Formula & Symmetry & Case & Theory & Remark & Mass-weighted displacement ΔQ between the charge states (0/-1) [amu^½ Å] & Largest displacement of an atom between the charge states (0/-1) [Å] \\
\hline
monoclinic HfO2 & P21/c & hydrogen interstitial neighboring carbon replacing oxygen, on the O site with 4 Hf neighbours at a mean 2.20 Å, net spin 1 μB at charge 0 and 0 μB at charge -1, in a metastable form at charge 0 & HSE06 & one charge is never the lowest (negative U) & 2.45 & 0.21 \\